Calculated properties

r2SCAN predicts that Au2 Pd6 V1 (space group P6̄2m) has a volume per atom of 15.5 A^3/atom.

r2SCAN gives Ce2 N5 Ta1 Ti1 (space group Cmc2₁) a saturation magnetization of 0.15 T and a spin polarization at the Fermi level of 82 %.

r2SCAN+rVV10 shifted to the HSE06 gap gives Ba2 In1 S5 Tb1 (space group Cmc2₁) (remark: 4f levels left out) a calculated optical absorption onset relative to Eg of 0.12 eV, an energy at which direct absorption first reaches 10 per micrometre of 3.86 eV, an α_direct at λ = 589 nm of 0.00 per μm and an ideal PCE at 0.5 μm absorber thickness (direct transitions only) of 6.9 %.

r2SCAN predicts that Cu2 Ge1 Se2 Te1 (space group Imm2) has a R at λ = 450 nm of 33 %, a R at λ = 550 nm of 33 %, a R at λ = 633 nm of 29 % and a R at λ = 650 nm of 29 %.

r2SCAN predicts that Ag1 Mg3 Sc4 (space group P4/mmm) has an optical absorption per unit volume of a small spherical particle in water between 400 and 700 nm of 25 μm²/μm³ and an optical absorption per unit volume of a small spherical particle in water between 700 and 1350 nm of 7.6 μm²/μm³.

r2SCAN predicts that AgAlSbS4 (space group Imma) has a shear modulus of 20.9 GPa, a Young modulus of 57.2 GPa, a Poisson's ratio ν of 0.37, a mass per unit volume of 4.33 g/cm^3, a bulk modulus −V(∂P/∂V) of 72.6 GPa and a universal anisotropy factor AU of 1.2.

r2SCAN+U+rVV10 predicts that Br12 Mg1 Mn5 (space group C2/m) has a hole eff. mass (in-plane) of 1.6 m₀, a mdh* of 3.1 m₀, an effective density of states at the valence band edge at room temperature of 1.4e+20 cm⁻³, an energy separation to the next valence band of the same spin of 0.00 eV and an energy distance to the opposite-spin VBM of 0.14 eV.

r2SCAN gives S7 Y8 (space group Fm3̄m) an interband ε2 at 3 eV of 2.6 and an interband ε2 at 5 eV of 2.7.

r2SCAN+U shifted to the HSE06 gap predicts that Al2 Ce1 O6 Y1 (space group Imm2) has a refractive index na at 589 nm of 1.96, a b-axis refractive index at 589 nm of 1.95 and a refractive index nc at 589 nm of 1.99.

r2SCAN gives Ti4ZnBi2 (space group I4/mcm) a saturation magnetization of 0.41 T and a spin polarization at the Fermi level of -25 %.

HSE06 gives FeRhSbO6 (space group P-31c) a calculated smallest direct gap of 1.04 eV.

r2SCAN predicts that As4 Na2 Sn1 Zn3 (space group Cm) has a 3d orbital population per Zn atom (occupied states) of 10, a band center ε_3d − EF of occupied Zn states of -7.35 eV, a 5s orbital population per Sn atom (occupied states) of 1.3, a band center ε_5s − EF of occupied Sn states of -8.42 eV, a 5p orbital population per Sn atom (occupied states) of 2.3 and a 4s orbital population per As atom (occupied states) of 1.7.

r2SCAN+rVV10 shifted to the HSE06 gap predicts that CsRb3W2S8 (space group P-3m1) has a RI at 589 nm (polarization ⊥ c) of 2.25 and a refractive index nc at 589 nm of 2.22.

r2SCAN predicts that LaMg2Ag2 (space group I4/mmm) has an average Bader charge of La of 1.50 e, an average Bader charge of Mg of 1.32 e and an average Bader charge of Ag of -2.07 e.

r2SCAN gives Ge1 La2 Zn5 (space group Cmcm) a ρλ along the worst axis of 40.1 ×10⁻¹⁶ Ω m².

r2SCAN gives C1 Nb6 P2 (space group C2/m) a formation enthalpy of -0.80 eV atom⁻¹.

r2SCAN predicts that K2U2O7 (space group P21/c) has an elastic stiffness constant C46 of -11.6 GPa.

r2SCAN gives Fe1 Mn1 (space group Pmma) a R at λ = 450 nm of 53 %, a R at λ = 550 nm of 55 %, a R at λ = 633 nm of 54 % and a R at λ = 650 nm of 53 %.

r2SCAN+rVV10 gives Eu1 Te4 U1 (space group Imm2) a 5d orbital population per Eu atom (occupied states) of 1.7, a 4f orbital population per Eu atom (occupied states) of 6.7, a band center ε_4f − EF of occupied Eu states of -0.31 eV, a 6d orbital population per U atom (occupied states) of 2.6, a 5f orbital population per U atom (occupied states) of 2.9 and a band center ε_5f − EF of occupied U states of -0.80 eV.

r2SCAN gives Co2 La4 Mg5 (space group P2/m) an average Bader volume of La of 27.6 Å^3, an average Bader volume of Mg of 26.9 Å^3 and an average Bader volume of Co of 25.9 Å^3.

r2SCAN predicts that Sc2Co2Ge (space group Immm) has a volume per atom of 15.8 A^3/atom.

r2SCAN predicts that Si3 Ta4 V1 (space group I4/mcm) has a minimum Si–Si interatomic distance of 2.47 angstrom, a minimum V–V interatomic distance of 2.47 angstrom, a dNN(V–Si) of 2.53 angstrom and a dNN(Ta–Si) of 2.62 angstrom.

r2SCAN gives Na1 Pd1 Pu2 S4 (space group Cmcm) a free-carrier plasma frequency of 1.00 eV, an RMS Fermi velocity of 1.15 ×10⁵ m/s, a ρ·λ of 74.0 ×10⁻¹⁶ Ω m², a lowest plasma frequency ωp of 0.50 eV, a highest plasma frequency ωp in any direction of 1.48 eV and a figure of merit ρλ along the optimal transport axis of 33.8 ×10⁻¹⁶ Ω m².

r2SCAN+rVV10 predicts that C28H30N4O4 (space group P-1) has a me* of 2.80 m₀.